Calculated properties

| compound | space group | case | method | result |
|---|---|---|---|---|
| SnHf₂SiO₈ | Immm | - | PBEsol | static relative permittivity 21 |
| molybdenum diarsenide | C2/m | +4.5% shear strain between [001] and [010] | PBEsol | lowest optical phonon frequency at Γ (imaginary shown as negative) 135.6 cm-1 |
| TiVGe | P4/nmm | - | HSE12 | calculated band gap 0.0 eV |
| wurtzite ZnTe | P63mc | +1.2% shear strain between [11-20] and [0001] | MS0 | strain energy per atom -0.166 meV per atom; stress in shear 0.011 GPa |